Computed values

crystal & symmetry & system & functional & remark & result & measured \\
\hline
mercury tetraborate (HgB$_4$O$_7$) & Pmn2$_1$ & - & DFT (r2SCAN) & signs depend on the cell's orientation & d$_{15}$ 11.2 pC/N; d$_{24}$ 7.9 pC/N; d$_{31}$ 3.5 pC/N; d$_{32}$ 3.1 pC/N; d$_{33}$ 1.4 pC/N & - \\
CaAlO$_4$B & Ccc2 & - & DFT (r2SCAN) & - & n (E ∥ a) 1.595; refractive index n$_b$ (E ∥ b) 1.576; index of refraction for c-polarized light 1.621 & - \\
LiH3As2O7 & C2/m & - & DFT (r2SCAN) & - & formation energy per atom -1.37 eV/atom & - \\
Ga$_6$ZnLa & P4/mmm & - & DFT (r2SCAN) & - & rms Fermi velocity √⟨v_F²⟩ 1.01 ×10⁶ m/s; ħω_ln 10 meV; root-mean-square phonon energy ħω_2 weighted by electron–phonon coupling 14 meV; λ⟨ω²⟩ 90 meV²; energy below which phonons contribute 50% of the EPC constant λ 9.4 meV; highest phonon energy ħω_max 31 meV & - \\
Sn$_3$BF$_9$ & P2$_1$/c & - & r2SCAN+rVV10 and r2SCAN & - & frequency of the most intense IR-active phonon 999 cm⁻¹; integrated intensity of the strongest infrared absorption band 956 km/mol; combined IR intensity of all vibrational modes 5945 km/mol; largest ω$_{LO}$ among the polar modes 1173 cm⁻¹ & - \\
InPSe2S2 & P1, No. 1 & at 600 K & r2SCAN+rVV10 & - & lattice thermal conductivity κ$_L$ in the a direction 1.2 W/m-K; lattice thermal conductivity along the b axis 1.2 W/m-K; phonon thermal conductivity parallel to c 1.5 W/m-K & - \\
Li$_{2}$MnS$_{4}$Sn & Pc & - & DFT (r2SCAN) & - & convex hull distance ΔE$_{hull}$ 0.0 meV atom⁻¹; cohesive energy per atom 3.77 eV/atom; mass density 2.96 g cm⁻³; ΔE$_f$ with SOC -1.082 eV/atom & density 2.981 g/cm³ (β, monoclinic, calculated from X-ray cell) \\
ordered Hg$_{0.5}$Zn$_{0.5}$Te & P$\bar{4}$m2 & negative charge carriers (e⁻) & r2SCAN+SOC & The undoped crystal's own electrons and holes change the coefficient by 10 μV/K or more up to 10¹⁸ per cm³ at 900 K, and the second set's often at heavier doping and lower temperature too. Those values hang on the gap, and on giving electrons and holes the same relaxation time. r2SCAN usually makes a gap too narrow. HSE06 gives these bands a gap of 0.67 eV & Seebeck coefficient S at T = 300 K and doping concentration 1e+18 cm⁻³ -120 μV/K; Seebeck coefficient S at T = 300 K and doping concentration 1e+19 cm⁻³ -41 μV/K & - \\
BiB$_4$O$_9$H$_3$ & P$\bar{1}$ & - & r2SCAN+rVV10 & - & highest phonon frequency ω$_{max}$ 3493 cm⁻¹; frequency of the uppermost LO branch as q → 0 3493 cm⁻¹; average phonon frequency 798 cm⁻¹; θ$_D$ (from mean phonon frequency) 1531 K; widest gap in the phonon density of states 1594 cm⁻¹; zero-point energy 148.5 meV atom⁻¹ & - \\
Zr$_7$O$_{11}$N$_2$ & P1 & - & DFT (r2SCAN) & - & largest ω$_{LO}$ among the polar modes 784 cm⁻¹ & - \\
tetragonal hafnium dihydride & - & - & HSE06+SOC & - & undoped thermopower S at 300 K with relaxation time inversely proportional to the DOS -10 μV/K; undoped thermopower S at 600 K with relaxation time inversely proportional to the DOS -22 μV/K; undoped thermopower S at 900 K with relaxation time inversely proportional to the DOS -32 μV/K & - \\
MnZnF$_6$ & P$\bar{3}$1c & at 600 K & r2SCAN+U & - & frequency below which phonons contribute 50% of κ$_L$ in 100 nm grains 69 cm⁻¹; frequency below which phonons contribute 90% of κ$_L$ in 100 nm grains 240 cm⁻¹ & - \\
lithium strontium phosphate (LiSrPO$_4$) & P6$_1$ & at 300 K & DFT (r2SCAN) & - & 3rd-order/2nd-order force ratio in percent for thermal displacements with classical statistics 15; percent of heat-carrying phonon scattering due to four-phonon processes 12; percentage contribution of tunneling to thermal conductivity 25 & - \\
anorpiment (arsenic(III) sulfide) & P$\bar{1}$ & - & r2SCAN+rVV10 & - & average on-site force constant of As 183 N/m; average on-site force constant of S 133 N/m & - \\
InNa$_5$S$_4$ & P2$_1$/m & - & hybrid DFT (HSE06) & - & electronic part of the relative permittivity (ε$_{el}$) 3.66; RI 1.91; n$_{max}$ − n$_{min}$ 0.040; normal-incidence reflectivity from ε$_∞$ 0.098; optical polarizability 26.0 Å³ per formula unit & - \\
Mg5Si2O8F2 & P21/c & - & DFT (r2SCAN) & - & Δa/a (%) per 1% ΔV/V 0.37; relative change in lattice constant b (%) for a volume expansion of 1% 0.25; percent expansion of the c axis for 1% volume expansion 0.39 & - \\
PtSr$_8$Si$_2$O$_{14}$ & C2 & negative charge carriers (e⁻) & r2SCAN+SOC & - & Seebeck coefficient S at T = 900 K and doping concentration 1e+18 cm⁻³ -740 μV/K; Seebeck coefficient S at T = 900 K and doping concentration 1e+19 cm⁻³ -541 μV/K; Seebeck coefficient S at T = 900 K and doping concentration 1e+20 cm⁻³ -341 μV/K; Seebeck coefficient S at T = 900 K and doping concentration 1e+21 cm⁻³ -129 μV/K & - \\
Nb$_3$Tl$_2$Br$_9$ & C2/m & at 300 K & r2SCAN+rVV10 & - & lattice thermal conductivity κ$_L$ 0.39 W/m-K; phonon thermal conductivity of the isotopically pure crystal 0.39 W/m-K; lattice thermal conductivity at a grain size of 100 nm 0.33 W/m-K; lattice component of thermal diffusivity 0.28 mm²/s; constant-volume heat capacity 1.39 MJ/(m³ K); mode-heat-capacity-weighted average anharmonic linewidth as a percentage of frequency 3.0 & - \\
IrMoO6 & P21/c & - & DFT (r2SCAN) & - & net magnetic moment μ 0.00 μ_B/atom & - \\
ordered Ge$_{0.5}$Si$_{0.5}$S$_2$ & I$\bar{4}$ & negative charge carriers (e⁻) & HSE06+SOC & - & (S²σ/τ)_max at T = 300 K 4.6 ×10¹⁰ W/(m K² s); (S²σ/τ)_max at T = 600 K 12 ×10¹⁰ W/(m K² s); (S²σ/τ)_max at T = 900 K 23 ×10¹⁰ W/(m K² s) & - \\
LaHfTaO6 & P-31c & electrons & r2SCAN+SOC & - & Seebeck coefficient S at T = 300 K and doping concentration 1e+18 cm⁻³ -736 μV/K; Seebeck coefficient S at T = 300 K and doping concentration 1e+19 cm⁻³ -538 μV/K; Seebeck coefficient S at T = 300 K and doping concentration 1e+20 cm⁻³ -342 μV/K; Seebeck coefficient S at T = 300 K and doping concentration 1e+21 cm⁻³ -160 μV/K & - \\
GeSe2 & Fdd2 & holes & r2SCAN+SOC & The holes are so heavy that they may hop rather than move in bands, which the calculation assumes & Seebeck coefficient S at T = 900 K and doping concentration 1e+18 cm⁻³ 824 μV/K; Seebeck coefficient S at T = 900 K and doping concentration 1e+19 cm⁻³ 626 μV/K; Seebeck coefficient S at T = 900 K and doping concentration 1e+20 cm⁻³ 428 μV/K; Seebeck coefficient S at T = 900 K and doping concentration 1e+21 cm⁻³ 230 μV/K & - \\
CdCu$_2$GeSe$_3$S & Cm & at 300 K & DFT (r2SCAN) & - & 3rd-order/2nd-order force ratio in percent for thermal displacements with classical statistics 22; percent of heat-carrying phonon scattering due to four-phonon processes 14; percentage contribution of tunneling to thermal conductivity 3 & - \\
Al4Sb3As & P-43m & Sb 3d core level, reference: antimony, in space group 166 & DFT (r2SCAN) & - & E$_B$ referred to the valence-band maximum (VBM) 527.25 eV; BE shift -0.95 eV; initial-state shift -1.53 eV; screening contribution to the core-level shift 0.58 eV & - \\
AgSe3I & Pmna & - & r2SCAN+rVV10 & - & Ag-projected mean phonon frequency 72 cm⁻¹; Se-projected mean phonon frequency 141 cm⁻¹; I-projected mean phonon frequency 71 cm⁻¹ & - \\
InP3O9 & Cc & electrons & r2SCAN+SOC & - & Seebeck coefficient S at T = 900 K and doping concentration 1e+18 cm⁻³ -570 μV/K; Seebeck coefficient S at T = 900 K and doping concentration 1e+19 cm⁻³ -373 μV/K; Seebeck coefficient S at T = 900 K and doping concentration 1e+20 cm⁻³ -186 μV/K & - \\
W$_2$LuCsO$_8$ & P2/c & at 600 K & DFT (r2SCAN) & - & median group velocity of heat-carrying phonons along the direction of lowest thermal conductivity 0.92 km/s; median lifetime of heat-carrying phonons along the direction of lowest thermal conductivity 3.8 ps & - \\
CoNiZnF$_6$ & P$\bar{3}$1c & at 300 K & r2SCAN+U & - & frequency below which phonons contribute 50% of κ$_L$ in 100 nm grains 88 cm⁻¹; frequency below which phonons contribute 90% of κ$_L$ in 100 nm grains 215 cm⁻¹ & - \\
magnesium hafnate (MgHfO$_3$) & R3c & - & DFT (r2SCAN) & - & α$_h$ 4.99; polaron binding energy E$_p$ (holes) 433 meV; polaronic hole mass 15 m₀; average longitudinal optical (LO) phonon energy 81 meV & - \\
ordered CuGa$_{0.5}$Al$_{0.5}$Te$_2$ & I$\bar{4}$ & - & HSE06+SOC & - & undoped electrical conductivity over relaxation time at 900 K 0.0011 ×10¹⁸ per Ω m s & - \\
ZnSr$_2$PN & P2$_1$/m & at 300 K & DFT (r2SCAN) & - & lattice thermal conductivity κ$_L$ in the a direction 3.7 W/m-K; lattice thermal conductivity along the b axis 5.9 W/m-K; phonon thermal conductivity parallel to c 3.3 W/m-K & - \\
ordered FeSe$_{0.5}$S$_{1.5}$ & Pm & - & DFT (r2SCAN) & - & phonon contribution to the Helmholtz free energy (T = 50 K) 54 meV atom⁻¹; phonon contribution to the Helmholtz free energy (T = 100 K) 54 meV atom⁻¹; phonon contribution to the Helmholtz free energy (T = 200 K) 46 meV atom⁻¹; phonon contribution to the Helmholtz free energy (T = 298 K) 30 meV atom⁻¹; phonon contribution to the Helmholtz free energy (T = 600 K) -59 meV atom⁻¹; phonon contribution to the Helmholtz free energy (T = 1000 K) -234 meV atom⁻¹ & - \\